aqueous [Sc(OH)2(H2O)4]⁺, octahedral, singlet by B3LYP-D4/C-PCM with no outer waters (remark: a structure keeps a stray imaginary mode) → length of the Sc–O(H) bond 1.953 Å, shortest bond distance between scandium and an aqua ligand 2.222 Å, longest Sc–O(H2O) bond 2.267 Å